{"compound": "the reactant complex of the gas-phase ligand exchange HfH3I + AlH3 → HfH4 + AlH2I", "system": "singlet", "method": "ωB97X-D3(BJ)", "Al–I separation for the bond created by the reaction [Å]": 4.78, "MBO(Al–I) for the bond formed during the reaction": 0.00}